Computed values

| formula | symmetry | case | theory | result |
|---|---|---|---|---|
| triclinic K11In(PO4)4 | P1, #1 | - | r²SCAN+rVV10 | shear modulus 16 GPa; Young's modulus 42 GPa |
| rhombohedral Sc2Ga5O10 | R-3m, #166 | - | PBEsol | energy of formation -2.31 eV per atom |
| triclinic Mg4HgCd2ZnSb16 | P1, #1 | - | r²SCAN+rVV10 | energy of formation -0.10 eV per atom |
| orthorhombic FeCoP2 | Pmn21, #31 | double counting: fixed, bands: pbesol, kelvin: 600, wavelength: 5000 | PBEsol+DMFT at 600 K with no U on the anions and a fixed double counting | paramagnet's gap in DMFT's optics 0.0 eV; reflectance at 5000 nm by DMFT 84 %; absorption coefficient at 5000 nm by DMFT 20.1 per μm; weight of the conductivity under 0.5 eV by DMFT, as a share of the bands' 88 %; solar absorptance of a metal's flat surface by DMFT 50 %; daylight transmittance of a metal's 10 nm film by DMFT 27 % |